Calculated properties

When the (010) face of monoclinic Ca2Pd2Cd [C2/c, No. 15] is calculated with r²SCAN, the E_vac − E_F is 3.17 eV.
When the (01-15) surface of HfZr2Co9 [R-3m] is calculated with r²SCAN, the E_vac − E_F is 4.09 eV.
When the (190) surface of ZnTi4N3 [Cmcm] is calculated with r²SCAN, the E_vac − E_F is 3.31 eV.
When the (11-20) face of NiAs-type PtPb is calculated with r²SCAN, the E_vac − E_F is 4.32 eV.
We ran r2SCAN+rVV10 on the (101) surface of HfMoGe [Pnma] and found that its E_vac − E_F is 3.92 eV.
We ran r2SCAN+rVV10 on the (10-10) face of hexagonal CaIn2P2 [P6_3/mmc, No. 194] and found that its E_vac − E_F is 3.48 eV.
When the (110) face of orthorhombic CaPdGe2 [Cmcm, No. 63] is calculated with r²SCAN, the E_vac − E_F is 3.31 eV.
When the (11-3) face of monoclinic Ta3Ni7 [C2/m, No. 12] (non-spin-polarized) is calculated with r2SCAN+rVV10, the E_vac − E_F is 4.91 eV.
We ran r²SCAN on the (10-12) face of hexagonal Zr2BSb [P6_3/mmc, No. 194] and found that its E_vac − E_F is 3.40 eV.
When the (510) surface of Ni3Sn4 [C2/m] (no spin) is calculated with r²SCAN, the E_vac − E_F is 4.47 eV.
When the (321) face of tetragonal In4Se [I4/m, No. 87] is calculated with r2SCAN+rVV10, the E_vac − E_F is 4.14 eV.
When the (001) face of monoclinic YHf3N4 [C2/m, No. 12] is calculated with r²SCAN, the E_vac − E_F is 2.68 eV.
When the (001) face of tetragonal V3Te2 [I4/mmm, No. 139] is calculated with r2SCAN+rVV10, the E_vac − E_F is 4.04 eV.
When the (105) face of orthorhombic La5Sb4Te [Immm, No. 71] is calculated with r2SCAN+rVV10, the E_vac − E_F is 3.41 eV.
When the (11-20) surface of Sc2Fe3Si [P63/mmc] is calculated with r²SCAN, the E_vac − E_F is 3.81 eV.
We ran r²SCAN on the (103) face of orthorhombic Tb3Ni4Si4 [Immm, No. 71] (non-spin-polarized) and found that its E_vac − E_F is 3.45 eV.